{"formula": "rhombohedral Zr3Te2Se", "sg": "R32", "xc": "DFT (LDA)", "remark": "doubtful: it includes the strain energy of another functional's geometry", "mixing enthalpy with respect to P-6m2 ZrTe and P-6m2 ZrSe [meV per atom]": 43.75}